DFT results

Calculations on the reaction O-SiH2(NEt2)* + O → O-SiH2(NEtCHMe)* + OH (hydrogen abstraction by a radical; following O-H* + SiH2(NEt2)2 → O-SiH2(NEt2)* + HNEt2; the grafted Si is bonded to one O of the surface) on (101) surface of α-cristobalite SiO2 with 4.9 Q³ silanols per nm² (1.63 nm² cell) with r²SCAN+rVV10 yield a highest occupied level of the slab (before the step, relative to vacuum) of -6.23 eV, a lowest unoccupied level of the slab (before the step, relative to vacuum) of -1.05 eV, a highest occupied level of the slab (after the step, with any gaseous product gone, relative to vacuum) of -3.84 eV and a lowest unoccupied level of the slab (after the step, with any gaseous product gone, relative to vacuum) of -1.88 eV.

With r²SCAN+rVV10, we obtain for the reaction O-H* + (O)2Si(OEt)2* → (O)3Si(OEt)* + EtOH (later ligand exchange; following O-H* + Si(OEt)4 → O-Si(OEt)3* + EtOH and then O-H* + O-Si(OEt)3* → (O)2Si(OEt)2* + EtOH; the grafted Si is bonded to two O of the surface) on hydroxylated α-phase Al2O3(0001) at 15.3 bridging OH per nm² (1.37 nm² cell) a highest occupied level of the slab (before the step, relative to vacuum) of -5.63 eV, a lowest unoccupied level of the slab (before the step, relative to vacuum) of -0.50 eV, a highest occupied level of the slab (after the step, with any gaseous product gone, relative to vacuum) of -5.94 eV and a lowest unoccupied level of the slab (after the step, with any gaseous product gone, relative to vacuum) of -0.65 eV.